Compound & Space group & Case & Theory & Cell volume per atom [Å^3/atom] \\
\hline
tetragonal Cs₄TlCl₅ & I4, No. 79 & +1.2% uniaxial strain parallel to [100] & r2SCAN meta-GGA & 41.3 \\
trigonal H₂Sb₂ZrO₆ & P3̄m1, No. 164 & - & r2SCAN+D3(BJ) & 14.9 \\